An O atom (bonded to 1 In, 1 Ga and 1 Zn; 3.94 Å from the defect) at an O vacancy (charge 0; the missing O was bonded to 3 In and 1 Ga; nearest metals In at 2.2 Å, Ga at 2.2 Å, In at 2.4 Å, In at 2.8 Å and In at 3.0 Å) in InGaZnO4 (amorphous, low density, 5.53 g/cm³) was studied in DFT-r2SCAN (remark: such values missed their lab check; a learned potential made the glass), where its quadrupole coupling C_Q of ¹⁷O equals 4.89 MHz and its field-gradient asymmetry η equals 0.17.